| Crystal | Symmetry | Functional | Result | measured |
|---|---|---|---|---|
| ZrCuSn2 | P4/nmm | the Boltzmann equation for a metal (on r²SCAN's electron-phonon coupling, with PBEsol's spin-orbit correction) | r2SCAN electron mean free path at 300 K, including any spin-orbit correction 5.5 nm; intrinsic (phonon-limited) resistivity ρ_e-ph at T = 300 K (r²SCAN plus SOC correction, if any) 31.64 μΩ-cm; line resistivity at 8 nm linewidth and 300 K (square cross-section, r2SCAN with any spin-orbit coupling correction) 45.5 μΩ-cm; Drude scattering time τ at 300 K 8.32 fs; maximum-to-minimum directional resistivity ratio from r2SCAN with any spin-orbit coupling correction 1.97; phonon-limited resistivity at 300 K along the most conductive direction (r2SCAN, with any spin-orbit correction) 26.45 μΩ-cm | - |
| CaIrIn4 | Pmma | the Boltzmann equation for a metal (on r²SCAN's electron-phonon coupling, with PBEsol's spin-orbit correction) | r2SCAN electron mean free path at 300 K, including any spin-orbit correction 14.6 nm; intrinsic (phonon-limited) resistivity ρ_e-ph at T = 300 K (r²SCAN plus SOC correction, if any) 23.43 μΩ-cm; line resistivity at 8 nm linewidth and 300 K (square cross-section, r2SCAN with any spin-orbit coupling correction) 31.4 μΩ-cm; Drude momentum relaxation time of electrons at 300 K in r2SCAN, with any spin-orbit coupling correction included 19.1 fs; ratio of the largest to the smallest principal resistivity 2.79; lowest principal resistivity ρ_min at 300 K (phonon scattering only) 14.62 μΩ-cm | - |
| CuGaNb | Amm2, No. 38 | phonons alone in r²SCAN, at 300 K | r2SCAN electron mean free path at 300 K, including any spin-orbit correction 7.8 nm; intrinsic (phonon-limited) resistivity ρ_e-ph at T = 300 K (r²SCAN plus SOC correction, if any) 33.40 μΩ-cm | - |
| Hf3ZnN | Cmcm | the Boltzmann equation for a metal (on r²SCAN's electron-phonon coupling, with PBEsol's spin-orbit correction) | r2SCAN electron mean free path at 300 K, including any spin-orbit correction 3.4 nm; phonon contribution to the electrical resistivity at 300 K 44.17 μΩ-cm; line resistivity at 8 nm linewidth and 300 K (square cross-section, r2SCAN with any spin-orbit coupling correction) 29.5 μΩ-cm; Drude momentum relaxation time of electrons at 300 K in r2SCAN, with any spin-orbit coupling correction included 7.5 fs; maximum-to-minimum directional resistivity ratio from r2SCAN with any spin-orbit coupling correction 3.55; phonon-limited resistivity at 300 K along the most conductive direction (r2SCAN, with any spin-orbit correction) 24.03 μΩ-cm | - |
| Heusler ScCu2Ga | Fm-3m | phonons alone in r²SCAN, at 300 K | r2SCAN electron mean free path at 300 K, including any spin-orbit correction 8.1 nm; intrinsic (phonon-limited) resistivity ρ_e-ph at T = 300 K (r²SCAN plus SOC correction, if any) 17.49 μΩ-cm | - |
| OZr3 | R32, No. 155 | phonons alone in r²SCAN, at 300 K | r2SCAN electron mean free path at 300 K, including any spin-orbit correction 4.6 nm; intrinsic (phonon-limited) resistivity ρ_e-ph at T = 300 K (r²SCAN plus SOC correction, if any) 101.79 μΩ-cm | - |
| TaW7 | P4/mmm | the Boltzmann equation for a metal (on r²SCAN's electron-phonon coupling, with PBEsol's spin-orbit correction) | r2SCAN electron mean free path at 300 K, including any spin-orbit correction 25.5 nm; intrinsic (phonon-limited) resistivity ρ_e-ph at T = 300 K (r²SCAN plus SOC correction, if any) 6.02 μΩ-cm; line resistivity at 8 nm linewidth and 300 K (square cross-section, r2SCAN with any spin-orbit coupling correction) 23.1 μΩ-cm; Drude scattering time τ at 300 K 24.0 fs; maximum-to-minimum directional resistivity ratio from r2SCAN with any spin-orbit coupling correction 1.02; phonon-limited resistivity at 300 K along the most conductive direction (r2SCAN, with any spin-orbit correction) 5.98 μΩ-cm | - |
| Nb3Mo3SnSi | R3 | the Boltzmann equation for a metal (on r²SCAN's electron-phonon coupling, with PBEsol's spin-orbit correction) | r2SCAN electron mean free path at 300 K, including any spin-orbit correction 4.0 nm; intrinsic (phonon-limited) resistivity ρ_e-ph at T = 300 K (r²SCAN plus SOC correction, if any) 55.71 μΩ-cm; line resistivity at 8 nm linewidth and 300 K (square cross-section, r2SCAN with any spin-orbit coupling correction) 71.4 μΩ-cm; Drude momentum relaxation time of electrons at 300 K in r2SCAN, with any spin-orbit coupling correction included 9.9 fs; ratio of the largest to the smallest principal resistivity 1.03; lowest principal resistivity ρ_min at 300 K (phonon scattering only) 54.51 μΩ-cm | - |
| Sc6AsS3 | P21/m | phonons alone in r²SCAN, at 300 K | r2SCAN electron mean free path at 300 K, including any spin-orbit correction 2.7 nm; phonon contribution to the electrical resistivity at 300 K 147.57 μΩ-cm | - |
| Ni6P4Si2Sr3 | Immm, No. 71 | phonons alone in r²SCAN, at 300 K | r2SCAN electron mean free path at 300 K, including any spin-orbit correction 3.5 nm; phonon contribution to the electrical resistivity at 300 K 48.99 μΩ-cm | - |
| NiSb2Zr6 | P-62m, No. 189 | the Boltzmann equation for a metal (on r²SCAN's electron-phonon coupling, with PBEsol's spin-orbit correction) | r2SCAN electron mean free path at 300 K, including any spin-orbit correction 3.6 nm; intrinsic (phonon-limited) resistivity ρ_e-ph at T = 300 K (r²SCAN plus SOC correction, if any) 56.00 μΩ-cm; line resistivity at 8 nm linewidth and 300 K (square cross-section, r2SCAN with any spin-orbit coupling correction) 28.0 μΩ-cm; Drude momentum relaxation time of electrons at 300 K in r2SCAN, with any spin-orbit coupling correction included 9.2 fs; ratio of the largest to the smallest principal resistivity 6.95; lowest principal resistivity ρ_min at 300 K (phonon scattering only) 24.03 μΩ-cm | - |
| YGe2 | Cmmm | phonons alone in r²SCAN, at 300 K | r2SCAN electron mean free path at 300 K, including any spin-orbit correction 4.7 nm; phonon contribution to the electrical resistivity at 300 K 57.72 μΩ-cm | YGe2 (phase not stated): resistivity = 98 μΩ cm (298 K) |
| MoW | Fd-3m, No. 227 | the Boltzmann equation for a metal (on r²SCAN's electron-phonon coupling, with PBEsol's spin-orbit correction) | r2SCAN electron mean free path at 300 K, including any spin-orbit correction 15.3 nm; intrinsic (phonon-limited) resistivity ρ_e-ph at T = 300 K (r²SCAN plus SOC correction, if any) 6.99 μΩ-cm; line resistivity at 8 nm linewidth and 300 K (square cross-section, r2SCAN with any spin-orbit coupling correction) 20.4 μΩ-cm; Drude momentum relaxation time of electrons at 300 K in r2SCAN, with any spin-orbit coupling correction included 14.8 fs; maximum-to-minimum directional resistivity ratio from r2SCAN with any spin-orbit coupling correction 1.00; phonon-limited resistivity at 300 K along the most conductive direction (r2SCAN, with any spin-orbit correction) 6.99 μΩ-cm | - |
| C40 Ge2Ta | - | the Boltzmann equation for a metal (on r²SCAN's electron-phonon coupling, with PBEsol's spin-orbit correction) | r2SCAN electron mean free path at 300 K, including any spin-orbit correction 5.5 nm; intrinsic (phonon-limited) resistivity ρ_e-ph at T = 300 K (r²SCAN plus SOC correction, if any) 43.52 μΩ-cm; line resistivity at 8 nm linewidth and 300 K (square cross-section, r2SCAN with any spin-orbit coupling correction) 56.6 μΩ-cm; Drude momentum relaxation time of electrons at 300 K in r2SCAN, with any spin-orbit coupling correction included 7.8 fs; maximum-to-minimum directional resistivity ratio from r2SCAN with any spin-orbit coupling correction 1.08; phonon-limited resistivity at 300 K along the most conductive direction (r2SCAN, with any spin-orbit correction) 41.33 μΩ-cm | - |
| Dy2InRh3 | P-3m1, No. 164 | phonons alone in r²SCAN, at 300 K | r2SCAN electron mean free path at 300 K, including any spin-orbit correction 16.4 nm; intrinsic (phonon-limited) resistivity ρ_e-ph at T = 300 K (r²SCAN plus SOC correction, if any) 16.91 μΩ-cm | - |
| N5ScTi4 | I4/m, No. 87 | phonons alone in r²SCAN, at 300 K | r2SCAN electron mean free path at 300 K, including any spin-orbit correction 3.9 nm; intrinsic (phonon-limited) resistivity ρ_e-ph at T = 300 K (r²SCAN plus SOC correction, if any) 21.76 μΩ-cm | - |